[DFT (r2SCAN)] monoclinic MoZr₅ in C2/m, (101) face: surface energy = 1.76 J/m²
[DFT (r2SCAN)] cubic O₆Rb₂TeW in P2₁3, (201) face: surface energy = 0.38 J/m²